Computed values

According to r2SCAN+rVV10, the clean Al(110) surface after uptake of 2.2 I atoms/nm² (0.90 nm² slab cell) (remark: from a provisional projection) has a mean I-Al ICOHP (added I bonded to 2 Al) of -3.10 eV and a mean I-Al bond order ICOBI (added I bonded to 2 Al) of 0.53.